Si dangling bond backed by two C and one N near the nitrided SiO2/4H-SiC(11-20) interface, Δz = 0.7 Å into 4H-SiC from interface 2
functional: DFT-HSE06
remark: one site in one model; this method failed its lab check
Et − Ev (0/-1), a-SiO2: 5.36 eV
E_CBM(a-SiO2) − ε(0/-1): 2.11 eV

an O vacancy near the interface of SiO2 on GaN(1-100), 2.2 Å into the amorphous SiO2 from interface 2, at a site bonded to 2 Si
functional: DFT-HSE06
remark: one site in one model; a metastable level; this method missed its lab check
Et − Ev (+1/0), a-SiO2: 2.14 eV
E_CBM(a-SiO2) − ε(+1/0): 5.34 eV

V_O near the a-SiO2/a-InGaZnO4 interface, model 2, distance to interface 1 = 0.4 Å, in a-SiO2, nearest neighbors 2 × In, 1 × Si
functional: DFT-HSE06
remark: one site in one model; a metastable level; includes a wider rearrangement of the stack; this method missed its lab check
Et − Ev (+1/0), a-SiO2: 2.83 eV
E_CBM(a-SiO2) − ε(+1/0): 4.64 eV